- Sr6Al7O16F [I-42d], Fe at the Al position, Wyckoff position 16e at (0.02, 0.73, 0.39): r2SCAN with HSE06 band edges (2+/+) level relative to the valence band maximum 0.48 eV, (0/-) level's depth below the conduction band minimum 0.52 eV
- FePd2Au2 [I4/mmm]: r2SCAN + spin-orbit coupling Fe orbital moment for magnetization along the c axis 0.061 μB, Pd orbital moment for magnetization along the c axis 0.029 μB, iron orbital moment m_orb for S ∥ a 0.046 μB, palladium orbital moment m_orb for S ∥ a 0.030 μB
- BaIrP [Cmce], recoil-free γ-ray resonance absorption by iridium-193: r²SCAN quadrupole splitting ΔEQ of Ir 7.31 mm/s, electric field gradient Vzz at Ir 47.4 ×10²¹ V/m², asymmetry parameter η of the Ir EFG tensor 0.06
- BaRuV2O8 [C2/m]: r²SCAN electron effective mass 1.90 m_0
- BaAu2(SO4)4 [C2/m], at 300 K: r²SCAN median phonon MFP for thermal transport 11 nm, median τ of heat-carrying phonons 6.3 ps
- 3R-molybdenum disulfide, Cl at the S position, Wyckoff position 3a (0, 0, 0.42): HSE ZPL energy for hole capture by the 0 charge state 0.87 eV, dFC (hole capture, initial charge state 0) 0.18 eV, average phonon energy for hole capture in charge state 0 31 meV, luminescence band maximum for radiative capture of a hole by the defect with charge 0 0.69 eV, emission linewidth at 300 K for hole capture by the 0 charge state 0.24 eV
- magnesium orthotitanate [P4_122], Ti on the Mg site, 4a site, fractional coordinates 0, 0.25, 0, growth limit where the defect forms most readily: r2SCAN with HSE06 band edges ΔEf(q = 0) with the Fermi energy at the VBM 0.09 eV
- SrCrCoP2 [I-4m2]: r2SCAN + spin-orbit coupling MCA constant 0.10 MJ/m³, magneto-crystalline anisotropy energy E_MCA 0.028 meV per magnetic atom
- Ca2Pt2In3 [C2/m]: r²SCAN electric field gradient Vzz at Pt 15.6 ×10²¹ V/m², asymmetry parameter η of the Pt EFG tensor 0.15
- hexagonal close-packed terbium: PBE0 (remark: 4f moments left out) total magnetic moment per atom 0.69 μ_B/atom; vs experiment: saturation moment per atom = 9.25 μB
- La2CuAu [Pmc2_1]: r²SCAN electric field gradient Vzz at Au -25.3 ×10²¹ V/m², asymmetry parameter η of the Au EFG tensor 0.44
- BaAu2As4 [Fddd], recoil-free γ-ray resonance absorption by gold-197: r2SCAN+rVV10 quadrupole splitting ΔEQ of Au -6.70 mm/s, electric field gradient Vzz at Au -63.2 ×10²¹ V/m², asymmetry parameter η of the Au EFG tensor 0.04
- Eu2TeF2 [I4/mmm]: r2SCAN+U Weiss temperature 2.0 K
- CuGa3As2Te2 [P-4m2], interstitial H: HSE (+/-) level relative to the valence band maximum 0.45 eV, (+/-) level's depth below the conduction band minimum 0.48 eV
- Mg3Au4Ga [P4/mmm], recoil-free γ-ray resonance absorption by gold-197: r²SCAN quadrupole splitting ΔEQ of Au -0.28 mm/s, electric field gradient Vzz at Au -2.48 ×10²¹ V/m², asymmetry parameter η of the Au EFG tensor 0.67
- Pd2AgAu [Imma], 197Au Mössbauer spectrum: r²SCAN quadrupole splitting ΔEQ of Au 0.63 mm/s, electric field gradient Vzz at Au 5.93 ×10²¹ V/m², asymmetry parameter η of the Au EFG tensor 0.23
- Ba3Y2O6 [I4/mmm], K on Ba's site, site 4e at 0 0 0.18, in the growth that favours it most: r2SCAN with HSE06 band edges defect formation energy at mid-gap -0.28 eV
- Cd2BeO3 [Cmc2_1], Cd self-interstitial, under the most favorable growth conditions for the defect: r2SCAN with HSE06 band edges (remark: further charges may be stable) ΔEf(q = +2) with the Fermi energy at the VBM -0.98 eV, ΔEf(q = +1) with the Fermi energy at the VBM 1.05 eV
- Ni5Pt2 [C2/c]: r²SCAN electric field gradient Vzz at Pt 2.80 ×10²¹ V/m², asymmetry parameter η of the Pt EFG tensor 0.69
- Ba5Ga2N4 [Cmce]: r2SCAN+rVV10 E_form -0.65 eV per atom
- Sc5Au [C2/m], recoil-free γ-ray resonance absorption by gold-197: r²SCAN quadrupole splitting ΔEQ of Au -1.58 mm/s, electric field gradient Vzz at Au -13.8 ×10²¹ V/m², asymmetry parameter η of the Au EFG tensor 0.69
- iron mercury thiocyanate [I-4]: r²SCAN square root of the per-axis mean-square displacement (MSD) of Hg at 0 K 0.049 angstrom, square root of the per-axis mean-square displacement (MSD) of Fe at 0 K 0.058 angstrom, square root of the per-axis mean-square displacement (MSD) of C at 0 K 0.074 angstrom, square root of the per-axis mean-square displacement (MSD) of N at 0 K 0.084 angstrom, square root of the per-axis mean-square displacement (MSD) of S at 0 K 0.070 angstrom
- Ti3FeAl3Ge2 [P-62m]: r2SCAN + spin-orbit coupling MCA constant -0.058 MJ/m³, magneto-crystalline anisotropy energy E_MCA -0.050 meV per magnetic atom
- Ti2MnCo3 [P63/mmc]: r2SCAN + spin-orbit coupling Ti orbital moment for magnetization along the c axis -0.036 μB, Mn orbital moment for magnetization along the c axis 0.014 μB, titanium orbital moment m_orb for S ∥ a -0.033 μB, manganese orbital moment m_orb for S ∥ a 0.017 μB
- Ca10(PO4)6Se [P-3], temperature: 300 K: r²SCAN κ_lat (a axis) 1.3 W m-1 K-1, lattice thermal conductivity along [010] 1.3 W m-1 K-1, lattice thermal conductivity along the c axis 1.7 W m-1 K-1
- MgCrF6 [R-3]: GW (G0W0@r2SCAN) computed electronic band gap 3.11 eV
- zinc-blende GeSi [F-43m], interstitial F: DD-RSH-CAM (+/-) level relative to the valence band maximum 0.34 eV, (+/-) level's depth below the conduction band minimum 0.67 eV
- Ba4AsSe2 [Cmcm]: HSE computed lowest direct bandgap 0.27 eV
- Sc4NiAu2Zn [R-3m]: r²SCAN Au quadrupolar coupling magnitude 20.6 MHz, highest ν_NQR(Au) 10.3 MHz
- ReO3-type scandium fluoride, Hf at the Sc position, under the most favorable growth conditions for the defect: r2SCAN with HSE06 band edges (remark: further charges may be stable) ΔEf(q = +1) with the Fermi energy at the VBM -6.92 eV, ΔEf(q = 0) with the Fermi energy at the VBM 0.55 eV
- Mg6CrO8 [Fm-3m]: r2SCAN+U TC 3.5 K, molecular-field ordering temperature 5.9 K, Weiss temperature 5.9 K, energy span of the magnon dispersion 4.1 meV, spin wave stiffness parameter Dsw 3.8 meV Å², micromagnetic exchange constant 0.02 pJ/m
- interface between Rh(001) and α-cristobalite-structured SiO2(111): r2SCAN+rVV10 (remark: this method failed a lab check: a work of adhesion's change between two substrates) separation work 0.35 J/m², adhesion work (no more than twice the surface energy of the metal) 0.35 J/m², angle of contact 152 deg